First-principles data

Within r2SCAN, an O atom (bonded to 2 In and 1 Ga; to 2 In and 2 Ga without the defect; 2.38 Å from the defect) at an O vacancy holding one H (charge +1; as H on metal; the missing O was bonded to 3 Ga; nearest metals Ga at 2.0 Å, Ga at 2.1 Å, Ga at 2.2 Å, In at 3.5 Å and In at 3.7 Å) in amorphous In-Ga oxide (In:Ga = 1:5) (remark: not checked against measurements; a learned potential made the glass; without the cell's charged background, about 0.2 eV higher per unit of positive charge; with the core hole its sign may differ) is found to have an initial-state O 1s binding-energy shift (relative to its element's mean in the defect-free film) of -0.17 eV and an initial-state O 1s binding-energy shift (relative to the same atom without the defect) of -0.08 eV.